[RPBE ΔSCF on r2SCAN+rVV10 geometries] clean Cu(111), surface Cu atom (bonded to 9 Cu, and to Cl of the adsorbate; 0.1 Å above the adsorbate-free surface's top heavy atom) beside intact adsorbed AsCl3, θ = 1.14 nm⁻² (remark: its lab check passed, but had no case like this; at best metastable, as a reacted form is lower): core-level Cu 2p3/2 binding energy (from the Fermi level, calibrated to one measured line) = 932.60 eV, core-level Cu 2p3/2 binding-energy shift (relative to the substrate's own line) = -0.21 eV